Formula  Symmetry  Method  Remark  Energy of mixing ΔE_mix (reference states: RbAg2AuS2 and NaAg2AuS2, both in space group C2/m) [meV/atom]
RbNaAg4Au2S4  C2/m  BLYP  doubtful: the cell and its end members may not have kept one structure  7.553